Computed values

α-quartz SiO2(10-10) with a vicinal OH density of 7.6 per nm², band of the bend of OH bonded to Hf and Si (the lower in wavenumber of 2 such; one mode per cell) at the reacting site after the step O-H* + HfCl4 → O-HfCl3* + HCl, 1.3 nm² supercell by r²SCAN+rVV10 (remark: not checked against measurements; the product may have lower forms) => infrared intensity (per cell, field normal to the surface) 0.6 km/mol
otherwise H-covered Si(110), band of the torsion of SiH bonded to Ge (mixed with the bend of H bonded to two Si; one mode per cell) at the reacting site after the step SiH3* → SiH* + H2(g) (at two bonded surface atoms (Ge-SiH3 and Ge-H)), 1.3 nm² cell by r²SCAN+rVV10 (remark: not checked against measurements; the product may have lower forms) => infrared intensity (per cell, field normal to the surface) 1.7 km/mol
β-Si3N4(0001) (NH2: 6.0 nm⁻², NH: 6.0 nm⁻²), band of the antisymmetric N-H stretch of hydrogen-bonded NH2 bonded to Si (one mode per cell) at the reacting site after the step N-H* + Ru(EtCp)(dmpd) → N-Ru(EtCp)* + Hdmpd (dmpd = 2,4-dimethylpentadienyl), 1.5 nm² supercell by PBEsol (remark: not checked against measurements; the product may have lower forms) => infrared intensity (per cell, field normal to the surface) 30 km/mol
a-InGaZnO4 (6.9 OH/nm²), band of the bend of OH bonded to Ga and In (one mode per cell) at the reacting site after the step O-H* + O-SiMe2(NMe2)* → (O)2SiMe2* + HNMe2 (earlier: SiMe2(NMe2)2 binds at O-H and loses NMe2 as HNMe2), 1.2 nm² supercell by r²SCAN+rVV10 (remark: not checked against measurements; one small patch, and a learned potential made the glass; the product may have lower forms) => infrared intensity (per cell, field normal to the surface) 2.2 km/mol